DFT results

compound & symmetry & system & experiment & theory & result \\
\hline
Sn₃PtS₆Se₂ & P3m1 & - & - & HSE & computed band gap 0.99 eV \\
SnReS₃Se & P3m1 & - & - & HSE06+D3(BJ) & computed band gap 0.00 eV \\
TiTe & P-6m2 & - & - & DFT-LDA & lowest optical phonon at the zone centre (negative if imaginary) 257.2 cm⁻¹ \\
RhSc₂AlS₆ & R-3 & - & - & HSE & computed band gap 1.44 eV \\
Rh & P6₃/mmc & - & Rh (Fm-3m): shear modulus 153 GPa, Poisson's ratio 0.27, longitudinal speed of sound 6 km/s; Rh (fcc, Fm-3m): Young's modulus 379 GPa & GGA-PBEsol & density of states within about 0.2 eV of the Fermi level 1.417 states/eV per atom; shear modulus (Hill average) 153.9 GPa; Young's modulus (Hill average) 393.5 GPa; energy relative to the fcc structure 20.17 meV/atom; Poisson's ratio (Hill average) 0.279; longitudinal speed of sound in a polycrystal 6.298 km/s \\
TaCr & Pm-3m & - & - & HSE & computed band gap 0.00 eV \\
BiInO₃ & R3c & - & - & HSE & computed band gap 4.26 eV \\
Co₂Ir & P-6m2 & at the lattice parameters of Ru₂Ir & - & PET-OMat-S (machine-learned potential) & lowest optical phonon at the zone centre (negative if imaginary) 48.82 cm⁻¹ \\